Simulation summary

| Compound | Symmetry | System | Theory | Remark | Result |
|---|---|---|---|---|---|
| HfTe2 | - | sheet, +2% biaxial strain in its plane | PW91 | - | elastic strain energy 5.659 meV per atom; average in-plane stress σ<sub>2D</sub> (+ tensile, − compressive) 1.110 N/m |
| PdNi3Si4 | Pm | +1% biaxial strain in the (100) plane | DFT-PBE | doubtful | elastic strain energy 1.243 meV per atom |
| α-trisilicon tetranitride | - | under biaxial strain of +2.4% in the (0001) plane | GFN1-xTB (tight binding) | - | elastic strain energy 14.03 meV per atom; mean in-plane stress σ<sub>∥</sub> (positive = tensile) 8.142 GPa |
| WMoS4 | - | sheet, -1.5% biaxial strain in its plane | Stillinger-Weber (force field) | - | elastic strain energy 5.984 meV per atom; average in-plane stress σ<sub>2D</sub> (+ tensile, − compressive) -2.353 N/m |
| nevskite (bismuth monoselenide) | - | under biaxial strain of +0.5% in the (0001) plane | PBE+D3(BJ) | - | elastic strain energy 0.335 meV per atom; mean in-plane stress σ<sub>∥</sub> (positive = tensile) 0.379 GPa |
| TiBi2S6 | Fdd2 | +0.75% biaxial strain in the (001) plane | DFT (LDA) | doubtful: it relaxed to a cell whose proportions differ from the given one's by over 8% | elastic strain energy 0.307 meV per atom; mean in-plane stress σ<sub>∥</sub> (positive = tensile) 0.235 GPa |
| calcium lanthanum titanium oxide CaLa<sub>2</sub>TiO<sub>6</sub> | P2<sub>1</sub>/c, no. 14 | under uniaxial strain of +1.5% in the [010] direction | MACE-MPA-0 (machine-learned potential) | - | elastic strain energy 1.445 meV per atom; uniaxial stress (tension positive) 2.254 GPa |
| TiO2-II | Pbcn | -1.5% uniaxial strain along [001] | DFT (r2SCAN) | - | elastic strain energy 2.033 meV per atom; uniaxial stress (tension positive) -4.220 GPa |